We ran DFT-r2SCAN on Mg2Au2In intermetallic (P4/mbm) and found that its permittivity at 633 nm (ε1) is -25 and its permittivity at 633 nm (ε2) is 13.

We ran DFT-r2SCAN on actinium silver oxide (Ac4AgO7) (C2/m) and found that its permittivity at 633 nm (ε1) is 4.5 and its permittivity at 633 nm (ε2) is 0.44.

When lanthanum molybdenum nitride (La2MoN3) (Immm) is calculated with DFT-r2SCAN, the permittivity at 633 nm (ε1) is 3.3 and the permittivity at 633 nm (ε2) is 11.

We ran DFT-r2SCAN on plutonium silicide (Pu5Si3) (I4/mcm) and found that its permittivity at 633 nm (ε1) is 6.2 and its permittivity at 633 nm (ε2) is 20.